formula, space group, functional, result
Ga-1212 (GaCu2YSr2O7), -, DFT (r2SCAN), number of electrons in occupied 4d states per Y atom 1.2; barycentre of the filled part of the Y 4d band referenced to the valence band edge Ev -3.93 eV; number of electrons in occupied 3d states per Cu atom 9.2; barycentre of the filled part of the Cu 3d band referenced to the valence band edge Ev -2.71 eV; number of electrons in occupied 4s states per Ga atom 0.5; barycentre of the filled part of the Ga 4s band referenced to the valence band edge Ev -6.04 eV
ZrHTeBr, #160, r2SCAN+rVV10, number of electrons in occupied 4d states per Zr atom 2.9; barycentre of the filled part of the Zr 4d band referenced to the valence band edge Ev -3.08 eV; number of electrons in occupied 1s states per H atom 1.2; barycentre of the filled part of the H 1s band referenced to the valence band edge Ev -4.94 eV; number of electrons in occupied 5s states per Te atom 1.8; barycentre of the filled part of the Te 5s band referenced to the valence band edge Ev -10.46 eV
KCd4SbP2, R-3m, r2SCAN+rVV10, number of electrons in occupied 3p states per K atom 6.0; barycentre of the filled part of the K 3p band referenced to the valence band edge Ev -14.82 eV; number of electrons in occupied 4d states per Cd atom 10; barycentre of the filled part of the Cd 4d band referenced to the valence band edge Ev -9.36 eV; number of electrons in occupied 5s states per Sb atom 1.8; barycentre of the filled part of the Sb 5s band referenced to the valence band edge Ev -9.65 eV
AlIn5Rh6, #65, DFT (r2SCAN), number of electrons in occupied 3p states per Al atom 2.0; centroid of the occupied Al 3p PDOS (EF = 0) -4.30 eV